| Crystal | Space group | System | Method | Remark | Result |
|---|---|---|---|---|---|
| NaC | Immm | (010) surface, 10.8 Å film | DFT-r2SCAN | - | surface energy 0.56 J/m² |
| Sr2Au4InSn3 | P-4m2 | - | r2SCAN+SOC | - | density of states within about 0.4 eV of the Fermi level 0.378 states/eV per atom |
| NiSiP2 | P-4m2 | neutral Si vacancy, 32-atom cell, from the pure elements | DFT-PBEsol | - | formation energy 2.74 eV |
| Cu<sub>7</sub>Pd<sub>3</sub>(100) surface | No. 12 | film 19.3 angstroms in thickness | r2SCAN+SOC | - | density of states within about 0.2 eV of the Fermi level 0.291 states/eV per atom |
| Ag<sub>2</sub>K<sub>3</sub>F<sub>7</sub> | No. 68 | neutral Ag vacancy, 24-atom cell, μ<sub>i</sub> = μ<sub>i</sub>(pure element) | vdW-DF-cx | doubtful: it includes the strain energy of another functional's geometry | formation energy 2.36 eV |
| Ni<sub>3</sub>Rh<sub>4</sub>Ge(100) surface | No. 139 | film 3.8 angstroms in thickness | PBEsol+SOC | - | work function 5.03 eV |
| HgCdSeTe(11-20) surface | No. 160 | film 8.9 angstroms in thickness | DFT-r2SCAN | - | mean distance to the nearest neighbour 2.652 Å; distance between the film's outermost nuclei 7.493 Å; shortest distance between two atoms 2.595 Å |
| BiLaLi<sub>2</sub>Se<sub>4</sub> | No. 10 | - | DFT-PBEsol | - | lattice constant a 6.865 Å; lattice constant b 4.171 Å; lattice constant c 7.195 Å |